First-principles data

Cu₂Ba₃P₄ in C2/m, monoclinic
functional: DFT-PBEsol
bulk modulus K: 68 GPa

Ba7FeBi2O2 in I4/mmm
functional: MACE-MPA-0 (machine-learned potential)
bulk modulus K: 24 GPa

Co4CuIn5 in P4/mmm
functional: PET-OMat-S (machine-learned potential)
bulk modulus K: 107 GPa

LuYP in P4/nmm, tetragonal
functional: PET-OMAD-S (machine-learned potential)
bulk modulus K: 80 GPa

SbGa₃P₂As₂ in Cm, monoclinic
functional: GFN1-xTB (tight binding)
bulk modulus K: 62 GPa

Pb₄SbBr₅ in C2/m, monoclinic
functional: DFT-PBEsol
bulk modulus K: 14 GPa

Ti8NiZn3 in P4/mmm
functional: DFT-PBEsol
bulk modulus K: 130 GPa

SnAuSr₂ in Amm2, orthorhombic
functional: HSEsol
bulk modulus K: 37 GPa

CuNb₃ in Pm3̄n, cubic, using the Nb₃Au cell parameters
functional: DFT-HSE06
bulk modulus K: 137 GPa

Ba2Au4InSi3 in P-4m2
functional: DFT-PBEsol
bulk modulus K: 86 GPa

MnCdSi in P4/nmm, tetragonal
functional: DFT-r2SCAN
remark: not the ground state
bulk modulus K: 74 GPa

Fe7Pt in I4/mmm
functional: EAM (force field)
bulk modulus K: 204 GPa

ZrHf₂N in Cmmm, orthorhombic
functional: DFT-PBEsol
bulk modulus K: 144 GPa

Ni₆Pd in R3̄m, rhombohedral
functional: MACE-MPA-0 (machine-learned potential)
bulk modulus K: 206 GPa

ScAgTe₂ in I4̄2d, tetragonal
functional: DFT-PBEsol
bulk modulus K: 45 GPa

LiZrNiIn in P4222
functional: MACE-MPA-0 (machine-learned potential)
bulk modulus K: 77 GPa

In₃Pt₁₂Fe in P4/mmm, tetragonal
functional: MACE-MPA-0 (machine-learned potential)
bulk modulus K: 198 GPa

Sn₂HfS₆ in P3̄1m, trigonal
functional: rev-vdW-DF2
bulk modulus K: 33 GPa

CdCs₂F₄ in I4/mmm, tetragonal, using the Cs₂MnF₄ cell parameters
functional: DFT-HSE06
bulk modulus K: 51 GPa

AlNi₄W in F4̄3m, cubic
functional: DFT-r2SCAN
remark: doubtful
bulk modulus K: 238 GPa

Cs₂Cd₂PBi in P4mm, tetragonal
functional: DFT (LDA)
bulk modulus K: 29 GPa

CrFe5Pd2 in I4/mmm
functional: rVV10
remark: doubtful
bulk modulus K: 112 GPa

Mg2ScCd in I4/mmm
functional: PET-OMat-S (machine-learned potential)
bulk modulus K: 47 GPa

In₅Ru₄Fe in P4/mmm, tetragonal
functional: SevenNet-l3i5 (machine-learned potential)
bulk modulus K: 154 GPa